{"formula": "H2 adsorbed on Al/Rh-terminated RhAl(110) precovered with 9.9 F per nm²", "case": "1.01 nm² cell", "xc": "rev-vdW-DF2", "remark": "the surface itself rearranges; it may split as it lands; the layer has a lower arrangement that the search missed; the search may have missed a lower arrangement of the layer; may include a further rebuilding of the surface", "minimum bond length from adsorbed-species hydrogen to surface rhodium [Å]": 1.71, "intra-adsorbate H–H bond length [Å]": 0.92}